First-principles data

compound	symmetry	system	method	volume per atom [Å³/atom]
LiNbO3-type ZnSnO3	R3c	-	MACE-MPA-0 (machine-learned potential)	11.7
orthorhombic AgInPBr	I2$_1$2$_1$2$_1$, No. 24	at 2 GPa	DFT (r2SCAN)	27.1
monoclinic In$_3$Se$_2$S	Cm, No. 8	-1% biaxial strain in the (100) plane	PBE+D3(BJ)	27.9
rhombohedral NbBGe$_2$	R3m, No. 160	-	PET-OMat-S (machine-learned potential)	15.6
orthorhombic ordered Ga$_{0.75}$Al$_{0.25}$P	Amm2, No. 38	at 1.5 GPa	DFT (PBEsol)	19.8
hexagonal ordered W$_{0.5}$Mo$_{0.5}$S$_2$	P$\bar{6}$m2, No. 187	at 3 GPa	GFN1-xTB (tight binding)	16.5
tetragonal Al$_2$O$_2$Te	I4/mmm, No. 139	-	MACE-MPA-0 (machine-learned potential)	14.6
Mg2CdCaSe4	Cm	-	DFT (PBEsol)	28.6
LiBi6Se8	R-3	-	DFT (PBEsol)	27.1
SnZnO2	P21/m	-	r2SCAN+D3(BJ)	14.7
orthorhombic Ba$_3$Cr$_2$O$_7$	Cmce, No. 64	-	PBE+U	14.1
hexagonal Ti$_2$NCl	P$\bar{6}$m2, No. 187	-	PET-OMAD-S (machine-learned potential)	11.9